First-principles data

SnSiC2 [#156] by rSCAN -> theoretical largest energy gap near the Fermi level 1.051 eV, theoretical E_LUMO − E_HOMO 1.051 eV
(11-20)-oriented GdEuO2 surface [#160], 7.7 Å film by MACE-MPA-0 (machine-learned potential) -> surface energy per unit area 0.6 J/m2
In2Ga3P3As2 [#8], neutral P vacancy (next to 1 Ga and 3 In), 30-atom cell by PBE (remark: doubtful) -> net spin magnetic moment per cell 0.103 μB, maximum local spin moment 0.016 μB
Ga4Te2SeS [#156] by PBE+D3(BJ) -> theoretical largest energy gap near the Fermi level 0.486 eV, theoretical E_LUMO − E_HOMO 0.486 eV
wurtzite boron phosphide by PBE -> lattice parameter along the a axis 3.200 Å, c-axis lattice parameter 5.307 Å, calculated density 2.948 g/cm3, average distance from each atom to its closest neighbor 1.965 Å, separation of the closest pair of atoms 1.965 Å; vs measured: BP (F-43m): density 2.9 g/cm³
(100)-oriented Mg2Ti3O8 surface [#12], 4.9 Å film by PBEsol -> electron affinity (EA) 2.6 eV
(110)-oriented zinc-blende SiGe surface [#216], 5.9 Å film, hydrogen-capped by HSE06@PBE -> electron affinity (EA) 2.9 eV
PdSbTe [P213], (001) surface, 13.3 Å film by PBE -> average distance from each atom to its closest neighbor 2.705 Å, separation of the film's two opposite outermost atomic planes 11.63 Å, separation of the closest pair of atoms 2.658 Å
ScZr2C3 [#139], neutral Sc vacancy, 30-atom cell by LDA -> mean outward relaxation of the nearest neighbours around the defect 0.129 Å, maximum displacement of a host atom from its unrelaxed position 0.141 Å
Ga2AlAs3 [P3m1] by PBE -> V/N 24 Å³/atom
SrPd2Ge2 [#69] by SCAN -> electronic density of states near the Fermi level (within about 0.4 eV) 0.506 states/eV per atom
InGaS2 [#160], 2D sheet, 4 layers by PBE+D3(BJ) -> cleavage energy Ecl 0.3 J/m2